formula & space group & case & theory & ΔE_sub [eV] \\
\hline
Hg3ZnS4 & P-43m & Cd substituting for Zn, 1 in 4 & PET-OMat-S+D3(BJ) (machine-learned potential) & 0.33 \\
1T-silicon ditelluride & No. 164 & Na substituting for Si (Na(Si)), 1 in 9 & rev-vdW-DF2 & 0.09 \\